Within PBE+D3, ordered CdSe0.5Te0.5 (R3m) is found to have a volume of 31.7 Å^3/atom. Within DFT (PBE), Fe3Co2Ni (P4/mmm) (+3% biaxial strain in the (001) plane, other dimensions held) is found to have a mean NN distance of 2.507 Å, a shortest Co nearest-neighbour distance of 2.500 Å and a longest center-to-vertex distance in the Co coordination polyhedron of 2.952 Å. Within r2SCAN meta-GGA, SrAl2TiO6 (Imm2) (remark: doubtful: it includes the strain energy of another functional's geometry) is found to have a formation energy from the elements of -3.19 eV atom⁻¹. Within HSE06@PBE, cubic diamond (carbon) (+2% biaxial strain in the (001) plane) is found to have a theoretical band-gap energy of 4.52 eV. Measurements on unstrained C (diamond, Fd-3m) find a band gap of 5.5 eV (298 K). Within MACE-MPA-0 (machine-learned potential), InAl4As4Sb (Imm2) is found to have an elastic Debye temperature θD of 293.5 K. In2Ga2PAs3 (Pm) was studied in HSE06@PBE, where its theoretical band-gap energy equals 0.81 eV. Within MACE-MPA-0 (machine-learned potential), In2GaPAs2 (Cm) is found to have a K0 of 60 GPa. Within DFT (PBEsol), ordered Hf0.75Ti0.25O2 (I-42m) is found to have a wavenumber of the lowest-lying optical phonon at the Brillouin zone centre (negative if imaginary) of 68.89 cm⁻¹, an average ε∞ of 5.469, a polarization-averaged long-wavelength refractive index of 2.338 and a Δn (ne − no) of -0.132. Within SevenNet-0 (machine-learned potential), CoNiSi4 (P4/mmm) (-4.5% biaxial strain in the (001) plane) (remark: without LO-TO splitting) is found to have a top zone-centre optical mode of 367 cm⁻¹. SnSi2C3 (P3m1) was studied in revTPSS, where its volume equals 12.6 Å^3/atom. Within SevenNet-0 (machine-learned potential), LaAlO3 (lanthanum aluminium oxide) (P3m1) is found to have a formation energy from the elements of -2.81 eV atom⁻¹. When LaAlO3 (perovskite, R-3c) is measured, the formation enthalpy is -1801.6 kJ/mol (298 K). Within HSE06 hybrid DFT, hexagonal lanthanum sesquioxide (P-3m1) (+2% biaxial strain in the (0001) plane) is found to have a theoretical smallest direct gap of 5.426 eV. Measurements on La2O3 (C-form, Ia-3) find an optical gap of 5.6 eV (film, onset of strong absorption, UV absorption edge).